Calculated properties

compound  space group  case  method  calculated minimum direct band gap [eV]  elastic strain energy [meV per atom]  average in-plane stress (σ$_{xx}$ + σ$_{yy}$)/2 (tensile > 0) [GPa]
SiGe  P63mc  +1% biaxial strain in the (10-10) plane, other dimensions held  DFT-HSE06  1.240  2.823  2.079